Calculations on the cubic AlSb(110)/rhombohedral KErTe2(10-14) interface with r²SCAN+rVV10 yield an interfacial work of separation of 0.548 J m⁻², a minimum atom–atom distance between film and substrate of 2.74 Å and an interface dipole barrier of 1.10 eV. With r²SCAN+rVV10 with HSE06 band edges, we obtain for the cubic KMgF3(100)/orthorhombic BaTiO3(100) heterojunction a VBO (KMgF3 relative to BaTiO3) of -3.90 eV and a CBO (KMgF3 relative to BaTiO3) of 2.38 eV. Calculations on Ti2Ta2AlC3 MAX phase with r²SCAN yield a calculated band-gap energy of 0.00 eV. Calculations on the hexagonal Ti(0001)/tetragonal HfO2(001) interface with r²SCAN+rVV10 yield a minimum atom–atom distance between film and substrate of 2.00 Å and an interface dipole barrier of 0.795 eV.